With r2SCAN+rVV10, we obtain for the Co monomer on Cu(100) with a quarter of the first-layer atoms replaced by Pd (remark: the added element's arrangement is assumed) a shortest interatomic distance to Cu at the top of the lowest hopping barrier of 2.30 angstrom, an elevation above the unadsorbed surface's outermost atom at the activated state of the easiest hop of 1.82 angstrom, a net Bader charge at the saddle point of the lowest-energy hopping path of 0.25 e and an absolute Hirshfeld spin moment of the adatom at the saddle point of the easiest hop of 2.22 Bohr magnetons.